DFT results

Q: What does rev-vdW-DF2//r2SCAN+rVV10 give for trihydrido(trimethylamine)aluminium adsorbed on a full inhibitor layer of butanethiol (bound by BuSH → C4H9S* + ½ H2; 5.7 per nm²) on Ru(0001) (clean surface) (in-plane cell area 1.57 nm²) (remark: not checked against measurements)?
A: The molecular ΔE_ads (negative for binding) is -0.29 eV.

Task: estimate the optB88-vdW//r2SCAN+rVV10 result for H2O adsorbed on a full inhibitor layer of butylphosphonic acid (bound by BuPO3H2 + OH* → PC4H10O3* + H2O; 5.4 per nm²) on amorphous Al2O3 with 7.2 OH/nm² (in-plane cell area 1.11 nm²) (remark: r2SCAN+rVV10 missed its lab check on layers' densities and losses; one patch of a glass that a learned potential made; the reference surface relaxed to a lower form; the slab has a lower form).
Answer: molecular ΔE_ads (negative for binding) -0.37 eV

Task: estimate the r2SCAN+rVV10 result for tetrakis(dimethylamido)molybdenum adsorbed on a full inhibitor layer of aniline (bound by aniline → C6H6N* + ½ H2; 2.7 per nm²), less one molecule per cell, on W(110) (clean surface) (in-plane cell area 1.48 nm²) (remark: not checked against measurements; its electronic state is in doubt).
Answer: molecular ΔE_ads (negative for binding) -0.94 eV

Task: estimate the rev-vdW-DF2//r2SCAN+rVV10 result for tetrakis(ethylmethylamido)hafnium adsorbed on chlorinated monoclinic HfO2(-111) surface with 2.3 terminal and 6.9 bridging Cl atoms per nm² (in-plane cell area 1.31 nm²) (remark: not checked against measurements; includes the strain of a crowded layer).
Answer: molecular ΔE_ads (negative for binding) -0.72 eV

Q: What does r2SCAN+rVV10 give for (1,3-cyclohexadiene)(methylcyclopentadienyl)iridium adsorbed on a full inhibitor layer of aniline (bound by aniline → C6H6N* + ½ H2; 5.4 per nm²), less one molecule per cell, on Cu(111) (clean surface) (in-plane cell area 1.48 nm²) (remark: not checked against measurements)?
A: The molecular ΔE_ads (negative for binding) is -0.63 eV.

Q: What does optB88-vdW//r2SCAN+rVV10 give for MoOCl4 adsorbed on a full inhibitor layer of 3-hexyne (bound by hexyne → C6H9* + ½ H2; 2.8 per nm²), less one molecule per cell, on bare TiN(100) (1.78 nm² cell) (remark: not checked against measurements; its electronic state is in doubt)?
A: The molecular ΔE_ads (negative for binding) is -4.69 eV.

Q: What does r2SCAN+rVV10 give for HfCl4 adsorbed on a full inhibitor layer of phenylphosphonic acid (bound by PhPO3H2 + OH* → PC6H6O3* + H2O; 3.4 per nm²), less one molecule per cell, on amorphous SiO2 with 4.1 OH/nm² (in-plane cell area 1.45 nm²) (remark: not checked against measurements; one patch of a glass that a learned potential made; the slab has a lower form)?
A: The molecular ΔE_ads (negative for binding) is -1.87 eV.

Q: What does rev-vdW-DF2//r2SCAN+rVV10 give for bis(ethylcyclopentadienyl)ruthenium adsorbed on a full inhibitor layer of aniline (bound by aniline → C6H6N* + H*; 2.7 per nm²), less one molecule per cell, on clean (010) surface of orthorhombic NiSi (Pnma, b < a and b < c) (in-plane cell area 1.13 nm²) (remark: not checked against measurements; crowded by its periodic images; the slab has a lower form)?
A: The molecular ΔE_ads (negative for binding) is -1.16 eV.

Q: What does r2SCAN+rVV10 give for bis(ethylcyclopentadienyl)ruthenium adsorbed on a-Si3N4 with 4.3 F/nm² and 4.3 NH/nm² (in-plane cell area 1.16 nm²) (remark: not checked against measurements; crowded by its periodic images; one patch of a glass that a learned potential made; the slab has a lower form)?
A: The molecular ΔE_ads (negative for binding) is -0.87 eV.

Q: What does rev-vdW-DF2//r2SCAN+rVV10 give for MoCl5 adsorbed on a full inhibitor layer of (dimethylamino)dimethyl(octyl)silane (bound by SiMe2(nOct)(NMe2) → SiC12H28N* + ½ H2; 2.6 per nm²) on Mo(110) (clean surface) (in-plane cell area 1.54 nm²) (remark: not checked against measurements; the adsorbed precursor is ionized, so this holds only at about one per cell)?
A: The molecular ΔE_ads (negative for binding) is -2.00 eV.

Q: What does rev-vdW-DF2//r2SCAN+rVV10 give for H2 adsorbed on amorphous MoO3 with 4.1 OH per nm² (a model of molybdenum's native oxide), carrying the product of O-H* + Ru(dmpd)2 → O-Ru(dmpd)* + Hdmpd (in-plane cell area 1.46 nm²) (remark: not checked against measurements; one patch of a glass that a learned potential made; the precursor's own reaction is doubtful)?
A: The molecular ΔE_ads (negative for binding) is -0.13 eV.

Task: estimate the r2SCAN+rVV10 result for HfCl4 adsorbed on a full inhibitor layer of butylphosphonic acid (bound by BuPO3H2 → PC4H10O3* + ½ H2; 4.8 per nm²), less one molecule per cell, on Pt(111) (clean surface) (in-plane cell area 1.67 nm²) (remark: not checked against measurements; includes a rearrangement of the surface; the reference layer relaxed to a lower form).
Answer: molecular ΔE_ads (negative for binding) -2.55 eV

Task: estimate the HSE06-D3(BJ)//r2SCAN+rVV10 result for MoCl5 adsorbed on a full inhibitor layer of aniline (bound by aniline + OH* → C6H6N* + H2O; 3.3 per nm²), less one molecule per cell, on hydroxylated hexagonal La2O3(0001) slab with a surface OH concentration of 10.0 nm⁻² (in-plane cell area 1.20 nm²) (remark: not checked against measurements; the adsorbed precursor is ionized, so this holds only at about one per cell; the slab has a lower form; the surface has many forms, and lower ones may exist).
Answer: molecular ΔE_ads (negative for binding) -1.84 eV

Q: What does rev-vdW-DF2//r2SCAN+rVV10 give for MoCl5 adsorbed on a full inhibitor layer of (dimethylamino)trimethylsilane (bound by SiMe3(NMe2) → SiC5H14N* + ½ H2; 2.0 per nm²) on Rh(111) (clean surface) (in-plane cell area 0.99 nm²) (remark: not checked against measurements; its electronic state is in doubt; r2SCAN+rVV10's magnetism here may be an artefact; the inhibitors move aside, over an unknown barrier)?
A: The molecular ΔE_ads (negative for binding) is -3.49 eV.

Q: What does HSE06-D3(BJ)//r2SCAN+rVV10 give for MoO2Cl2 adsorbed on a full inhibitor layer of acetylacetone (enol) (bound by Hacac + OH* → C5H7O2* + H2O; 3.1 per nm²), less one molecule per cell, on amorphous Ta2O5 with 4.7 OH/nm² (in-plane cell area 1.27 nm²) (remark: not checked against measurements; one patch of a glass that a learned potential made; the slab has a lower form)?
A: The molecular ΔE_ads (negative for binding) is -1.67 eV.